Simulation summary

Pd3Si (I-4)
functional: r2SCAN meta-GGA
reflectance (450 nm): 49 %
reflectance (550 nm): 53 %
reflectance (633 nm): 58 %
reflectance (650 nm): 59 %

La2Pd17 (R-3m)
functional: r2SCAN meta-GGA
interband ε2 (0.5 eV): 83
interband ε2 (0.75 eV): 63
interband ε2 (1 eV): 44
interband ε2 (1.25 eV): 33
interband ε2 (1.5 eV): 27
interband ε2 (2 eV): 19

Fr2NaAl3F12 (R-3m)
functional: r2SCAN meta-GGA
mean Bader basin volume (Fr): 38.6 Å³
mean Bader basin volume (Na): 7.9 Å³
mean Bader basin volume (Al): 3.0 Å³
mean Bader basin volume (F): 14.2 Å³

RhBr3 (P-31c)
functional: r2SCAN+rVV10
energy above hull: 0.0 meV/atom
cohesive energy: 3.13 eV/atom
density: 5.53 g/cm³
measured: RhBr3 (monoclinic, C2/m): density 5.56 g/cm³

Ca3ScRhO6 (R-3c)
functional: r2SCAN meta-GGA
electron density of states mass: 15 m_e
effective density of conduction states at 300 K: 1.5e+21 per cm³
distance to the next conduction band: 0.00 eV
hole mass: 2.2 m_e
hole density of states mass: 2.3 m_e
effective density of valence states at 300 K: 8.9e+19 per cm³

Ni2ZnSi (P4/mmm)
functional: r2SCAN meta-GGA
mean Bader basin volume (Ni): 11.7 Å³
mean Bader basin volume (Zn): 11.8 Å³
mean Bader basin volume (Si): 9.8 Å³

D022 CrNi3
functional: r2SCAN meta-GGA
reflectance (450 nm): 64 %
reflectance (550 nm): 66 %
reflectance (633 nm): 65 %
reflectance (650 nm): 64 %

Sc2NiRhIn4 (Amm2)
functional: r2SCAN meta-GGA
resistivity times mean free path along worst axis: 19.1 ×10⁻¹⁶ Ω m²

SrSnB2S6 (R-3)
functional: r2SCAN meta-GGA
shear modulus: 21.3 GPa
Young's modulus: 56.1 GPa
Poisson ratio: 0.32
density: 3.08 g/cm³
hydrostatic bulk modulus: 49.0 GPa
universal anisotropy index: 1.4

NaFe(SO4)F·2H2O (P21/m)
functional: r2SCAN+U
shear modulus: 18.0 GPa
Young's modulus: 47.7 GPa
Poisson ratio: 0.32
density: 2.73 g/cm³
hydrostatic bulk modulus: 42.2 GPa
universal anisotropy index: 1.7

MnPdCu2 (P4/mmm)
functional: r2SCAN meta-GGA
permittivity at 633 nm (ε1): -2.0
permittivity at 633 nm (ε2): 22

Sc2TiRh5B2 (P4/mbm)
functional: r2SCAN meta-GGA
absorption of a small sphere in water (400 to 700 nm): 10 μm²/μm³
absorption of a small sphere in water (700 to 1350 nm): 5.6 μm²/μm³